Calculated properties

When an In dangling bond (backed by two P and one O) with added OH near the interface of Al2O3 on In-terminated InP(001) (0.4 Å into the InP from interface 1, the upper cation-terminated (001) face of InP against Al2O3) is calculated with r2SCAN meta-GGA (remark: one site in one model; the site was built around H, so may be tight; a lower structure may be missing; the passivant also bonds to other atoms; not checked against measurements), the BE relative to a free OH radical (positive = bound), charge state 0 initial and final is 4.15 eV and the energy released on binding a free OH radical, E_F at the CBM of InP is 4.15 eV.
We ran HISS on a Si dangling bond (backed by three C) with added OH near the interface of nitrided SiO2 on the polar faces of 4H-SiC (0.7 Å into the 4H-SiC from interface 1, the Si face, (0001), of 4H-SiC against nitrided SiO2) (remark: one site in one model; the site was built around H, so may be tight; a lower structure may be missing; its depth differs with its charge; not checked against measurements) and found that its BE relative to a free OH radical (positive = bound), charge state 0 initial and final is 5.44 eV, its binding energy (positive if bound) relative to a free OH radical (Fermi level at the VBM of 4H-SiC) is 3.62 eV, its binding energy (positive if bound) relative to a free OH radical (Fermi level at mid-gap of 4H-SiC) is 5.44 eV and its binding energy (positive if bound) relative to a free OH radical (Fermi level at the CBM of 4H-SiC) is 5.08 eV.
When an As dangling bond (backed by two Ga and one In) with added OH near the interface of Al2O3 on In0.5Ga0.5As(110) (1.0 Å into the In0.5Ga0.5As from interface 2, the lower (110) face of In0.5Ga0.5As against Al2O3) is calculated with r2SCAN meta-GGA (remark: one site in one model; the site was built around H, so may be tight; a lower structure may be missing; the passivant also bonds to other atoms; not checked against measurements), the BE relative to a free OH radical (positive = bound), charge state -1 initial and final is 1.20 eV, the E_bind (> 0 for bound) with respect to free OH•, E_F at VBM(In₀.₅Ga₀.₅As) is 2.24 eV, the OH binding energy vs. the free radical, positive when bound, E_F at In₀.₅Ga₀.₅As mid-gap is 2.15 eV and the energy released on binding a free OH radical, E_F at the CBM of In₀.₅Ga₀.₅As is 2.05 eV.
We ran HISS on a three-N-backbonded Ga dangling bond plus OH near the interface between SiO₂ and the polar faces of Al₀.₂₅Ga₀.₇₅N (0.6 Å into the Al0.25Ga0.75N from interface 1, the metal face, (0001), of Al0.25Ga0.75N against SiO2) (remark: one site in one model; the site was built around H, so may be tight; a lower structure may be missing; the passivant also bonds to other atoms; not checked against measurements) and found that its BE relative to a free OH radical (positive = bound), charge state 0 initial and final is 4.74 eV, its E_bind (> 0 for bound) with respect to free OH•, E_F at VBM(Al₀.₂₅Ga₀.₇₅N) is 2.01 eV, its OH binding energy vs. the free radical, positive when bound, E_F at Al₀.₂₅Ga₀.₇₅N mid-gap is 3.46 eV and its energy released on binding a free OH radical, E_F at the CBM of Al₀.₂₅Ga₀.₇₅N is 4.38 eV.
When a Si dangling bond (backed by two Si and one Ge, a centre of the Pb family) with added OH near the interface of SiO2 on Si0.5Ge0.5(001) strained to Si (0.9 Å into the Si0.5Ge0.5 from interface 1) is calculated with HISS (remark: one site in one model; the site was built around H, so may be tight; a lower structure may be missing; includes a wider rearrangement of the stack; not checked against measurements), the BE relative to a free OH radical (positive = bound), charge state 0 initial and final is 4.98 eV, the E_bind (> 0 for bound) with respect to free OH•, E_F at VBM(Si₀.₅Ge₀.₅) is 4.98 eV, the OH binding energy vs. the free radical, positive when bound, E_F at Si₀.₅Ge₀.₅ mid-gap is 4.98 eV and the energy released on binding a free OH radical, E_F at the CBM of Si₀.₅Ge₀.₅ is 4.61 eV.
When a Ge dangling bond (backed by two Ge and one Si) with added OH near the interface of SiO2 on relaxed Si0.25Ge0.75(001) (0.5 Å into the Si0.25Ge0.75 from interface 2) is calculated with HSE06 hybrid DFT (remark: one site in one model; the site was built around H, so may be tight; a lower structure may be missing; the passivant doesn't stay bonded at the defect; the defect moves or rebonds away from this site; its rebonding leaves an atom further out short of a bond; its depth differs with its charge; not checked against measurements), the BE relative to a free OH radical (positive = bound), charge state -1 initial and final is 2.34 eV.
When an In dangling bond (backed by two P and one O) with added OH near the interface of HfO2 on In-terminated InP(001) (1.0 Å into the InP from interface 2, the lower cation-terminated (001) face of InP against HfO2) is calculated with HSE06 hybrid DFT (remark: one site in one model; the carrier is trapped on other atoms nearby; the site was built around H, so may be tight; a lower structure may be missing; the passivant also bonds to other atoms; its depth differs with its charge; not checked against measurements), the BE relative to a free OH radical (positive = bound), charge state 0 initial and final is 3.60 eV.
When a three-N-backbonded Si dangling bond plus OH near the interface between Si₃N₄ and the polar faces of Al₀.₂₅Ga₀.₇₅N (1.0 Å into the amorphous Si3N4 from interface 2, the N face, (000-1), of Al0.25Ga0.75N against Si3N4) is calculated with r2SCAN meta-GGA (remark: one site in one model; the site was built around H, so may be tight; a lower structure may be missing; not checked against measurements), the BE relative to a free OH radical (positive = bound), charge state 0 initial and final is 5.65 eV, the E_bind (> 0 for bound) with respect to free OH•, E_F at VBM(Al₀.₂₅Ga₀.₇₅N) is 3.11 eV, the OH binding energy vs. the free radical, positive when bound, E_F at Al₀.₂₅Ga₀.₇₅N mid-gap is 4.56 eV and the energy released on binding a free OH radical, E_F at the CBM of Al₀.₂₅Ga₀.₇₅N is 5.65 eV.